Computed values

the Gd-Cd compound GdCd₂ (P6/mmm, No. 191) was studied in r2SCAN, where its shear modulus equals 30.8 GPa, its Young's modulus equals 78.5 GPa, its Poisson ratio equals 0.27, its density equals 8.59 g/cm³, its hydrostatic bulk modulus equals 54.9 GPa and its universal anisotropy index equals 0.72.

C₂₂H₂₄CoN₄O₈ (P1̄, No. 2) was studied in r2SCAN+rVV10, where its shear modulus equals 8.0 GPa, its Young's modulus equals 21.4 GPa, its Poisson ratio equals 0.33, its density equals 1.62 g/cm³, its hydrostatic bulk modulus equals 16.6 GPa and its universal anisotropy index equals 7.4.

Within r2SCAN, Y₈As₃Se₅ (R3̄m, No. 166) is found to have a shear modulus of 50.2 GPa, a Young's modulus of 125 GPa, a Poisson ratio of 0.24, a density of 5.69 g/cm³, a hydrostatic bulk modulus of 80.6 GPa and a universal anisotropy index of 1.0.

Within r2SCAN+U, yttrium vanadium oxide (Y₃VO₆) (R3̄, No. 148) is found to have a shear modulus of 25.7 GPa, a Young's modulus of 73.2 GPa, a Poisson ratio of 0.42, a density of 5.05 g/cm³, a hydrostatic bulk modulus of 158 GPa and a universal anisotropy index of 21.